First-principles data

Formula  Symmetry  System  Method  Remark  Calculated band gap [eV]  expt.
kesterite Ag2S4SiZn  -  -  DFT (PBEsol)  -  1.57  Ag2S4SiZn (monoclinic, Pc): band gap = 3.28 eV (direct)
B2AsN  P-4m2  +1% biaxial strain in the (001) plane  SG4  -  0.00  -
cubic AlIrTiZn  F-43m, no. 216  uniaxial strain ∥ [111]: -3%, transverse dimensions constant  DFT (r2SCAN)  -  0.41  -
monoclinic HfS4Sn  Cm, no. 8  -  HISS  -  2.38  -
tetragonal AsMn2  P4/nmm, no. 129  +1% uniaxial deformation along [100]  DFT-LDA  -  0.00  -
HfO2  P42/nmc  +1% uniaxial strain along [110]  DD-r2SCANH+SOC  -  7.12  unstrained HfO2 (phase not stated): band gap = 5.8 eV (approximate)
monoclinic ordered LaTe0.25Se0.75At  Cm, no. 8  -  HSE06+D3(BJ)  -  2.71  -
tetragonal F4MgRbTl  I4mm, no. 107  +1.2% equibiaxial strain in (001)  SCAN+rVV10  -  4.63  -
orthorhombic La3NbO7  Cmcm, no. 63  -  DFT (PBEsol)  -  2.88  La3NbO7 (phase not stated): band gap = 3.9 eV (powder)
tetragonal BaGa3In  I4mm, no. 107  in the unit cell of BaGa3Al  DFT (r2SCAN)  -  0.00  -
cubic CrPb4  Im-3m, no. 229  -  PBEsol+SOC  not the ground state  0.00  -
hexagonal GaInO7Zn4  P63/mmc, no. 194  -  DD-r2SCANH  -  3.75  GaInO7Zn4 (amorphous): optical gap = 2.85 eV (298 K, nominal target composition, film Zn content differs, Tauc plot)
cubic CHf8N  Fm-3m, no. 225  in the unit cell of Ti8CN  hybrid DFT (HSE06)  -  0.00  -
cubic H6NaRuY  F-43m, no. 216  -  hybrid DFT (HSE06)  -  3.95  -
rhombohedral AuBrO2Sr2  R-3m, no. 166  in the unit cell of Sr2AgO2Br  DFT (r2SCAN)  -  3.09  -
tetragonal CoCu4Mg2Pt  I4/mmm, no. 139  -  DFT (r2SCAN)  not the ground state  0.00  -